Computed values

Task: estimate the r2SCAN result for IrFe3Sc2 (space group R-3m, No. 166).
Answer: total magnetic moment per atom 1.10 μ_B/atom

Task: estimate the r2SCAN result for Ag2Cs2F9 (space group C2/m, No. 12) (remark: the magnetic order is undecided).
Answer: total magnetic moment per atom 0.08 μ_B/atom